First-principles data

W2CO2 (space group P6_3/mmc), compare: mixture; PBEsol against the same mixture; E(compound) − E(competing-phase mixture) in PBEsol -1 meV/atom
Au3P2 (space group R-3m), compare: mixture; PBEsol against the same mixture; E(compound) − E(competing-phase mixture) in PBEsol -17 meV/atom
ThRu3Si2 (space group P6/mmm), compare: mixture; PBEsol against the same mixture; E(compound) − E(competing-phase mixture) in PBEsol 47 meV/atom
LaRh3B2 (space group P6/mmm), compare: mixture; PBEsol against the same mixture; E(compound) − E(competing-phase mixture) in PBEsol -6 meV/atom
Ti7N8 (space group Fm-3m), compare: mixture; PBEsol against the same mixture; E(compound) − E(competing-phase mixture) in PBEsol 17 meV/atom
TaWSi4 (space group P6_222), compare: mixture; PBEsol against the same mixture; E(compound) − E(competing-phase mixture) in PBEsol 34 meV/atom